First-principles data

1. N on O's site with added H near the interface of amorphous SiO2 on amorphous InGaZnO4, 3.0 Å into the amorphous InGaZnO4 from interface 1: HISS (remark: one site in one model; the glass itself may hold the carrier; the passivant doesn't stay bonded at the defect; includes a wider rearrangement of the stack; an unsure charge correction; the same calculation in HSE06 missed its lab check) transition level above valence band of amorphous InGaZnO4 (+6/0) 2.73 eV